{"compound": "hafnium oxysulfide(110) surface", "space_group": "P2_13", "system": "terminated by S over HfOS, from the bulk band edges", "method": "HSE06", "IP [eV]": 7.18}
{"compound": "ZnY2S4", "space_group": "Pnma", "system": "missing zinc atom, in the growth that favours it most", "method": "r2SCAN with HSE06 band edges", "defect formation energy at the valence band maximum (q = -2) [eV]": 4.12}
{"compound": "Hf7TiO16", "space_group": "P1", "system": "O vacancy, site 1a at 0.36 0.12 0.3", "method": "r2SCAN with HSE06 band edges", "remark": "further charges may be stable", "emission bandwidth at 300 K for hole capture by a center of charge +1 [eV]": 0.67}
{"compound": "V2P5O16(011) surface", "space_group": "P2/c", "system": "terminated by O over O (out of PO), O, P (out of PO) and PO", "method": "r2SCAN", "surface energy [J/m2]": 0.95}
{"compound": "silicon diphosphide", "space_group": "Pbam", "method": "r2SCAN+rVV10", "monolayer thickness t (top to bottom atomic plane) [Å]": 5.56, "d_interlayer (bulk) [Å]": 7.27, "closest interlayer contact distance [Å]": 3.45}
{"compound": "α-quartz silicon dioxide", "system": "complex of zirconium replacing silicon and an interstitial sodium atom", "method": "HSE06", "remark": "shallow levels aren't counted", "maximum stable charge [e]": 1}
{"compound": "rutile-type iridium dioxide", "system": "dilute solid solution of bismuth", "method": "r2SCAN", "remark": "it replaces Ir; with a chemical potential of -0.65 eV for the replaced atom", "solution energy relative to the elemental solute [eV]": 0.23}
{"compound": "GaLaSr2O5", "space_group": "Fmmm", "system": "vanadium replacing gallium, in the growth that favours it most", "method": "r2SCAN with HSE06 band edges", "defect formation energy at the valence band maximum (q = +2) [eV]": -4.34, "defect formation energy at the valence band maximum (q = +1) [eV]": -1.91, "defect formation energy at the valence band maximum (q = 0) [eV]": 1.25, "defect formation energy at the valence band maximum (q = -1) [eV]": 5.24, "defect formation energy at the valence band maximum (q = -2) [eV]": 9.75}